First-principles data

a Ga vacancy near the interface of SiO2 on the polar faces of Al0.25Ga0.75N (3.9 Å into the Al0.25Ga0.75N from interface 2, the N face, (000-1), of Al0.25Ga0.75N against SiO2, at a site bonded to 4 N) was studied in DFT-r2SCAN (remark: one site in one model; the defect moves or rebonds away from this site; not converged with the cell's size; the same calculation in HSE06 missed its lab check), where its transition level above valence band of Al0.25Ga0.75N (+3/+2) equals 0.54 eV. Within TASK, a near-interface Ga vacancy, Si3N4 on the polar faces of Al0.25Ga0.75N (within Al0.25Ga0.75N at 3.2 Å from interface 1, formed by Si3N4 and the metal-polar (0001) surface of Al0.25Ga0.75N) (remark: one site in one model; a metastable level in HSE06; a broken-symmetry spin state; the same calculation in HSE06 missed its lab check) is found to have a transition level above valence band of Al0.25Ga0.75N (+1/0) of 0.29 eV.